Computed values

Crystal  Symmetry  System  Functional  Result
MoS3Se2SnTa2Te  #2  -  HSE06 hybrid DFT  theoretical band gap 0.72 eV
B10Sc2Ti3  #191  spin-orbit: if heavy  r2SCAN meta-GGA  phonon-limited resistivity at 300 K along the best direction 10.00 μΩ cm; ratio of the highest to the lowest resistivity by direction 1.34; phonon-limited resistivity at 77 K by Ziman's formula in r2SCAN, with any correction for spin-orbit coupling 0.26 μΩ cm; rise of the phonon-limited resistivity with temperature at 300 K in r2SCAN, with any correction for spin-orbit coupling 0.556 % per K; Drude lifetime of the electrons at 300 K in r2SCAN, with any correction for spin-orbit coupling 27.5 fs; plasma energy in r2SCAN, with any correction for spin-orbit coupling 4.04 eV
Be2La2O5  #15  -  HSE06 hybrid DFT  theoretical band gap 5.67 eV
AlP  #55  -  r2SCAN meta-GGA  reflectance at 58.4 nm by TDDFT 4.8 %; reflectance at 30.4 nm by TDDFT 0.15 %; depth of absorption at 58.4 nm by TDDFT 59.6 nm; depth of absorption at 30.4 nm by TDDFT 318.2 nm